Simulation summary

BiVO4 (R3m) was studied in r²SCAN, where its density equals 5.81 g/cm³, its energy above competing phases equals 127 meV/atom and its cohesive energy equals 5.04 eV/atom. In experiments on BiVO4 (pucherite, Pbcn), the density is 6.57 g/cm³ (calculated from X-ray cell). LiMgTiF6 (P312) was studied in r²SCAN, where its density equals 3.37 g/cm³, its energy above competing phases equals 12 meV/atom and its cohesive energy equals 5.07 eV/atom.